Calculated properties

compound  symmetry  system  theory  remark  result
aqueous cleavage of the Si-C bond of Si(OH)2-CH2 in the ring Si(OH)2CH2(SiH2CH2) (a cluster model of SiC or SiCO) by F⁻  -  3 additional explicit H₂O, etchant at 1 mol L⁻¹, associative reaction path  LC-ωPBE-D3(BJ)/SMD//B3LYP-D4  this method missed its lab check  activation free energy at 25 °C (largest rise from the reactants or any earlier minimum) 85.6 kJ mol⁻¹; per-bond log10 TST rate (rate in s⁻¹) for 1 M etchant at T = 25 °C -2.2
Ti  P63/mmc  free-standing 0.44 nm diameter [0001] nanowire, 4 atoms per repeat  RPBE on rescaled r2SCAN geometries  a lower magnetic state may have been missed; another spin state competes  electronic density of states at the Fermi energy, N(E$_F$) 0.843 states/(eV atom)
clean, distorted cubic TaN(100) surface  -  Cl atom (bonded to Mo) of intact adsorbed MoOCl4, at a coverage of 0.65/nm²  RPBE ΔSCF on r2SCAN+rVV10 geometries  not checked against measurements; the thin slab distorts; the surface is metastable, as it has a lower form; partly dissociated, with a bond stretched by over 18%; the slab is probably too thin, so it may be 0.4 eV off; at best metastable, as a reacted form is lower  Cl 2p3/2 BE shift (after adding the work function of the surface without adsorbates, reference: Cl attached to Mo in MoOCl$_4$ vapor) -5.28 eV
anatase titanium dioxide  -  Ni-for-Ti substitution (NiTi), charge 0, atom: Ti with 6 O at 1.91 to 2.01 Å, 3.0 Å from the defect  r2SCAN ΔSCF  such values missed their lab check, which had only other elements; metastable, as the same atoms form a lower defect  change in titanium 2p binding energy from its perfect-crystal value -0.08 eV; initial-state component of the titanium 2p XPS chemical shift, referenced to the defect-free host -0.02 eV; ΔE$_B$(Ti 2p) due to final-state effects (vs. the pristine host) -0.06 eV
OH-terminated amorphous Ta$_2$O$_5$ (4.7 OH nm⁻²)  -  C atom (in C4H10Al; bonded to 3 H and C; C-C 1.54 Å) of the adsorbed product of the step O-H* + AlEt3 → O-AlEt2* + C2H6, at a coverage of 0.79/nm²  r2SCAN on r2SCAN+rVV10 geometries  one small patch, and a learned potential made the glass; the surface is metastable, as it has a lower form; the product may have lower forms  ground-state QTAIM charge of C 0.05 e; atoms-in-molecules (AIM) charge on C with the core vacancy present and its charge counted -1.06 e; increase in the adsorbate's Bader electron population with the core hole (an overestimate of the charge transfer) 0.08
Si(100)-(2×1):H with one H per dimer atom  -  etch step (*Si)2(*SiH)SiH + F2(g) → (*Si)2SiHF + *SiHF (F2 breaking the Si-Si dimer bond; biaxially strained by -2%), 1.14 nm² supercell  r2SCAN+rVV10  this method missed its lab check on barriers; a lower path may exist; for an etchant aimed at that atom, though a free one may go elsewhere; no saddle was found  barrier height above the first point on the reaction path 0.00 eV
single Se atom on free-standing monolayer 1H-WS$_2$ with two S vacancies, one per face, as close together as possible  -  -  HSE06-D3(BJ) on r2SCAN+rVV10 geometries  barely checked against measurements  adsorption energy at the most favorable site (isolated-atom reference, positive if exothermic) 5.59 eV; energy relative to an adatom on the pristine sheet, at its deepest site -4.13 eV
clean MgO(100) surface  -  surface O atom (bonded to Mg, and to C of the adsorbate; 2.0 Å above the adsorbate-free surface's top heavy atom) beside intact adsorbed Mo(CO)6, at a coverage of 0.71/nm²  r2SCAN ΔSCF on r2SCAN+rVV10 geometries  its lab check passed, but had no case like this; a bond of the surface opens  O 1s binding energy (referenced to the vacuum level of the adsorbate-free surface, calibrated to one measured line) 535.84 eV; O 1s BE shift from the substrate signal 1.97 eV; O 1s core-level shift excluding final-state screening, relative to the same line of the substrate 1.99 eV; final-state contribution to the O 1s core-level shift relative to the substrate peak -0.02 eV
Cu  Fm-3m  cleavage through a sheet of Ru on Cu sites in the (111) plane, 6.03 Ru per nm² or 1 per 3 primitive cells of the plane, neutral cell, cut between atomic planes 2.06 Å apart  PBEsol on rescaled r2SCAN geometries  not checked against measurements; may be of another magnetic state  relaxed cleavage energy (sum over both faces) 3.52 J/m²
aqueous cleavage of the Si-O bond of Si(OH)2-O in the ring Si(OH)2O(SiH2O)3 (a cluster model of SiO2) by HF2⁻ with NH4⁺  -  1 M pre-complexed etchant, +3 explicit H2O, associative route, alternative to the lowest route found  PBE0-D3(BJ)/SMD//B3LYP-D4  this method missed its lab check  activation free energy at 25 °C (largest rise from the reactants or any earlier minimum) 51.9 kJ mol⁻¹
Ti5Si3  P63/mcm  B migration by the interstitial mechanism, at the highest saddle for diffusion along [001], B next to 3 Ti and 1 Si  r2SCAN meta-GGA  -  shortest B-Ti interatomic distance 2.05 angstrom; shortest B-Si interatomic distance 2.21 angstrom; distance between the B atom and the closest Ti site of the perfect lattice 1.67 angstrom; site-to-site distance d for the B jump 2.56 angstrom
SiCl$_2$SiCl$_3$–Cl bond-breaking step Si$_2$Cl$_6$* → SiCl$_2$SiCl$_3$* + Cl* on Si-terminated Mo$_3$Si(110) with 3.0 PF$_3$ nm⁻² preadsorbed  -  1.35 nm² surface supercell  rev-vdW-DF2  this method missed its lab check on clean surfaces' barriers; the layer rearranges into a higher form than its reference, and a lower one may exist  forward activation barrier from the adsorbed reactant 0.35 eV